When tetragonal TaAu₄ (#87) is calculated with r²SCAN, the formation enthalpy is 0.02 eV/atom. We ran r²SCAN on orthorhombic Y₃Al₄ (#71) and found that its formation enthalpy is -0.50 eV/atom. When Hg3Se2S (Cc) is calculated with r2SCAN+rVV10, the formation enthalpy is -0.22 eV/atom. We ran r²SCAN on monoclinic Nb₆GeC₃ (#11) and found that its formation enthalpy is -0.51 eV/atom. We ran r2SCAN+rVV10 on Mg2GaSn (Amm2) and found that its formation enthalpy is -0.13 eV/atom. When rhombohedral Ca₄GeO₆ (#167) is calculated with r²SCAN, the formation enthalpy is -2.87 eV/atom. When Sr4In2N (I41/amd) is calculated with r²SCAN, the formation enthalpy is -0.65 eV/atom. We ran r²SCAN on orthorhombic LaZn₃As₃ (#62) and found that its formation enthalpy is -0.72 eV/atom. We ran r²SCAN on cubic La₃Te₄ (#220) and found that its formation enthalpy is -1.86 eV/atom. When monoclinic Cd₂Zn₂Te₃Se (#5) is calculated with r2SCAN+rVV10, the formation enthalpy is -0.58 eV/atom. We ran r2SCAN+D4 on rhombohedral Sc₂TeI₂ (#166) and found that its formation enthalpy is -1.32 eV/atom. When rhombohedral Y₄P₃ (#166) is calculated with rev-vdW-DF2, the formation enthalpy is -1.46 eV/atom.